Computed values

delta-AuSn, -0.5% uniaxial strain along [0001] by PBEsol -> density of states within about 0.2 eV of the Fermi energy 0.329 states/eV per atom, average Fermi velocity 11.52 10⁵ m/s, elastic strain energy 0.241 meV/atom, tension-positive uniaxial stress -0.730 GPa
W$_3$Se$_4$Te$_2$ (#164), on the lattice of Zr3Se4Te2 by rVV10 -> density of states within about 0.2 eV of the Fermi energy 0.589 states/eV per atom
Ti$_6$Cd$_2$Cu (#69), +0.75% uniaxial strain along [010] by HISS -> density of states within about 0.2 eV of the Fermi energy 0.305 states/eV per atom
TiIrAl$_4$ (#65) by PBEsol -> density of states within about 0.2 eV of the Fermi energy 0.702 states/eV per atom
SrZn2AgGa (I4mm) by r²SCAN-L -> density of states within about 0.2 eV of the Fermi energy 0.477 states/eV per atom
Y2CoCuC (P4/mmm) by optB88-vdW -> density of states within about 0.2 eV of the Fermi energy 0.397 states/eV per atom
Cr3N2 (R-3m), on the lattice of Mo3N2 by r2SCAN -> density of states within about 0.2 eV of the Fermi energy 1.021 states/eV per atom
HfZr$_2$C (#65) by PBEsol -> density of states within about 0.2 eV of the Fermi energy 0.600 states/eV per atom, average Fermi velocity 3.949 10⁵ m/s, direction-averaged ω$_p$ 4.037 eV, bulk resistivity × MFP, directional mean 14.28 10⁻¹⁶ Ω m²
LaZnGa2Al4 (P4/mmm) by HSE06 -> density of states within about 0.2 eV of the Fermi energy 0.328 states/eV per atom
Nb$_4$MoC$_2$N$_3$ (#187) by r²SCAN+SOC -> density of states within about 0.2 eV of the Fermi energy 0.340 states/eV per atom
Pt$_3$Al (#225), on the lattice of Cu3Al by PBEsol+SOC -> density of states within about 0.2 eV of the Fermi energy 0.564 states/eV per atom
NiRu (#221), on the lattice of NiMn by r²SCAN+rVV10 -> density of states within about 0.2 eV of the Fermi energy 1.111 states/eV per atom, average Fermi velocity 4.531 10⁵ m/s, highest spin moment of any atom 0.000 μB
Y2ZrScP2 (Immm), +1.6% biaxial strain in the (001) plane by PBEsol -> density of states within about 0.2 eV of the Fermi energy 1.116 states/eV per atom, elastic strain energy 6.024 meV/atom, mean in-plane stress σ$_∥$ (positive = tensile) 2.815 GPa
Sr3InO (Pm-3m) by PBEsol+SOC -> density of states within about 0.2 eV of the Fermi energy 0.962 states/eV per atom
Ti$_2$IrCo$_5$ (#38) by rMS-RPBEl -> density of states within about 0.2 eV of the Fermi energy 1.010 states/eV per atom
HfTaNbC$_3$ (#156) by r2SCAN -> density of states within about 0.2 eV of the Fermi energy 0.266 states/eV per atom, direction-averaged ω$_p$ 5.665 eV, Drude plasma frequency for light polarized in the basal plane 5.916 eV, ħω_p,c 5.125 eV, bulk resistivity × MFP, directional mean 11.77 10⁻¹⁶ Ω m², product of resistivity and electron mean free path in the ab plane 10.87 10⁻¹⁶ Ω m²
LaZnSi (P63/mmc) by r2SCAN -> density of states within about 0.2 eV of the Fermi energy 0.637 states/eV per atom, modulus of rigidity (Hill average) 62.47 GPa, isotropic Young's modulus in the Voigt–Reuss–Hill (VRH) scheme 149.2 GPa, stiffness matrix element C11 180.7 GPa, stiffness matrix element C12 40.21 GPa, stiffness matrix element C13 41.86 GPa
MnP-type NiSi (Pnma) by r²SCAN+rVV10 -> density of states within about 0.2 eV of the Fermi energy 0.231 states/eV per atom
CuGa7 (Fm-3m), on the lattice of AgGa7 by HSE06 -> density of states within about 0.2 eV of the Fermi energy 0.278 states/eV per atom
Lu$_3$Zr (#221) by rSCAN -> density of states within about 0.2 eV of the Fermi energy 1.466 states/eV per atom
Sr$_2$IrGe (#38) by rSCAN -> density of states within about 0.2 eV of the Fermi energy 0.500 states/eV per atom, average Fermi velocity 4.253 10⁵ m/s
CoNi$_2$Pd (#166) by HSE06 (remark: doubtful: the cells may be in different spin or electronic states, so their differences needn't come from the stated change) -> density of states within about 0.2 eV of the Fermi energy 0.346 states/eV per atom, spin polarization near the Fermi level -30.65 %, highest spin moment of any atom 2.039 μB
ZrTiPd2Si4 (P4mm) by r2SCAN -> density of states within about 0.2 eV of the Fermi energy 0.530 states/eV per atom
Rh3Al5 (Fmm2) by HSE06 -> density of states within about 0.2 eV of the Fermi energy 0.322 states/eV per atom